At the r²SCAN+U level, BaFeP2O7 (P21/c) shows an electrons per atom (filled shells, O 2p) of 5.1 and a band centre from the valence band top (filled shells, O 2p) of -4.30 eV.

According to r²SCAN, Ir4ZnAl3 (R-3m) has an electrons per atom (filled shells, Ir 5d) of 8.2, a band centre from the Fermi level (filled shells, Ir 5d) of -3.36 eV, an electrons per atom (filled shells, Zn 3d) of 10, a band centre from the Fermi level (filled shells, Zn 3d) of -7.43 eV, an electrons per atom (filled shells, Al 3p) of 2.3 and a band centre from the Fermi level (filled shells, Al 3p) of -5.01 eV.

At the r²SCAN level, Nb2Cr3Ru (P63/mmc) shows an electrons per atom (filled shells, Nb 4d) of 4.1, a band centre from the Fermi level (filled shells, Nb 4d) of -2.27 eV, an electrons per atom (filled shells, Cr 3d) of 5.1, a band centre from the Fermi level (filled shells, Cr 3d) of -2.12 eV, an electrons per atom (filled shells, Ru 4d) of 7.3 and a band centre from the Fermi level (filled shells, Ru 4d) of -3.11 eV.

According to r²SCAN, ZrMn$_{2}$GeC (Cmcm) has an electrons per atom (filled shells, Ge 4p) of 3.2, a band centre from the Fermi level (filled shells, Ge 4p) of -3.86 eV, an electrons per atom (filled shells, C 2p) of 3.4 and a band centre from the Fermi level (filled shells, C 2p) of -3.99 eV.

According to r²SCAN, TaMnGa (Imma) has an electrons per atom (filled shells, Ga 4p) of 2.6 and a band centre from the Fermi level (filled shells, Ga 4p) of -3.95 eV.

At the r²SCAN level, CuAlTeSe (I2$_{1}$2$_{1}$2$_{1}$) shows an electrons per atom (filled shells, Cu 3d) of 9.8, a band centre from the valence band top (filled shells, Cu 3d) of -1.77 eV, an electrons per atom (filled shells, Al 3p) of 1.7, an electrons per atom (filled shells, Te 5s) of 1.7, a band centre from the valence band top (filled shells, Te 5s) of -11.71 eV and an electrons per atom (filled shells, Te 5p) of 4.5.

According to r²SCAN+rVV10, C12H22CdCl2N4S2 (P-1) has an electrons per atom (filled shells, C 2p) of 2.8, a band centre from the valence band top (filled shells, C 2p) of -4.70 eV, an electrons per atom (filled shells, S 3p) of 4.4, a band centre from the valence band top (filled shells, S 3p) of -1.88 eV, an electrons per atom (filled shells, Cl 3p) of 5.7 and a band centre from the valence band top (filled shells, Cl 3p) of -1.50 eV.

At the r²SCAN+U level, Na$_{3}$VSiO$_{4}$(BO$_{3}$) (P2$_{1}$/m) shows an electrons per atom (filled shells, V 3d) of 2.9, a band centre from the valence band top (filled shells, V 3d) of -3.51 eV, an electrons per atom (filled shells, Si 3p) of 0.9, a band centre from the valence band top (filled shells, Si 3p) of -5.15 eV, an electrons per atom (filled shells, B 2p) of 1.1 and a band centre from the valence band top (filled shells, B 2p) of -4.72 eV.